When Ca2ZrTiGe2O10 [P-1] (temperature: 300, mass of: Ti, mass: 91.2) is calculated with Boltzmann equation in r²SCAN, with Ti's mass set to 91.2, the r2SCAN Boltzmann-transport lattice thermal conductivity κ_lat at 300 K, averaged over x, y and z, with the mass of one element artificially changed is 3.24 W/(m K), the lattice thermal conductivity along the most conductive direction at 300 K (BTE, r2SCAN, atomic mass of one element changed) is 3.70 W/(m K), the lowest directional κL at 300 K (r2SCAN, phonon BTE, mass of one element altered) is 2.63 W/(m K), the ratio of maximum to minimum directional lattice thermal conductivity at 300 K from the Boltzmann transport equation with r2SCAN and an altered atomic mass for one element is 1.40, the orientationally averaged lattice thermal conductivity κl at 300 K with monoisotopic elements and mass substitution on one species (Peierls–Boltzmann equation, r2SCAN) is 3.25 W/(m K) and the average phonon linewidth-to-frequency ratio at 300 K from the r2SCAN Boltzmann transport equation with the mass of one element modified is 3.22 %. We ran r2SCAN on orthorhombic KLuZnTe₃ [No. 63] and found that its cell volume per atom is 33 Å3/atom. We ran r2SCAN on SnB4O7 [Pmn21] and found that its largest principal value of the r2SCAN BTE lattice thermal conductivity tensor at 300 K is 8.16 W/(m K). We ran r2SCAN on the rhombohedral La₃ScO₆ (11-23) surface [No. 148] and found that its surface energy γ is 1.0 J/m^2. When monoclinic Y₄Ga₂O [No. 11] is calculated with HSE06, the theoretical band gap is 0.0 eV. When Ru2FeSi [Fm-3m] is calculated with r2SCAN, the cell volume per atom is 13 Å3/atom. When TeO2 [P212121] is calculated with Meep, on r²SCAN+rVV10 with the gap of HSE06, the efficiency of one zone of a flat lens at a wavelength of 532 nm is 41.3 %. When MgHg4Te5 [I-4m2] is calculated with HSE06, the theoretical Eg^dir is 0.44 eV. When Al2Ge4O11 [P-1] is calculated with DD-RSH-CAM with spin-orbit coupling, the theoretical difference between the lowest direct and fundamental band gaps (E_dir − Eg) in DD-RSH-CAM is 0.31 eV. We ran Boltzmann equation in r²SCAN+rVV10 on arsenopyrite-type RuSbTe [No. 14] and found that its Wigner coherence term as a fraction of the total lattice thermal conductivity at 300 K (r2SCAN, Boltzmann transport) is 0.51 %, its lattice thermal conductivity anisotropy ratio κ_max/κ_min at 300 K (BTE, r2SCAN) is 1.15, its smallest eigenvalue of the κL tensor at 300 K (r2SCAN-BTE) is 17.78 W/(m K), its r2SCAN BTE mode-averaged phonon linewidth normalized by frequency at 300 K is 0.23 % and its isotropic average of the lattice thermal conductivity tensor at 300 K (Boltzmann transport, r2SCAN meta-GGA) is 19.32 W/(m K). When cubic ZnTe is calculated with r2SCAN, the ρ_calc is 5.61 g/cm3, the energy above the convex hull of competing phases is -402 meV per atom and the atomization energy per atom is 2.44 eV/atom. When it is measured, the density is 5.641 g/cm³ (sphalerite type, 298 K, X-ray diffraction) and the cohesive energy is 2.28 eV per atom (printed per chemical bond, four bonds per atom pair). We ran HSE06 on monoclinic NaSb [No. 14] and found that its theoretical band gap is 0.9 eV. In experiments on it, the band gap is 0.82 eV. We ran r²SCAN+rVV10 on the orthorhombic C₆O₃N₆ (001) surface [No. 19] (remark: perhaps lowered by a distortion) and found that its surface energy γ is 0.1 J/m^2. When orthorhombic ScCoSi [No. 62] is calculated with r²SCAN+rVV10, the magnetic moment is 0.0 μB per atom. We ran r2SCAN on the (010) surface of BaTeO4 [Pbcn] and found that its ionization energy is 5.3 eV. When orthorhombic LaTe₂ [No. 28] is calculated with r²SCAN+rVV10, the hyperbolic window width ΔE is 0.00 eV, the chroma is 5, the L* is 63.2, the a* value is 4, the CIELAB yellow-blue coordinate b* is -3 and the flat-surface solar absorptance is 56 %.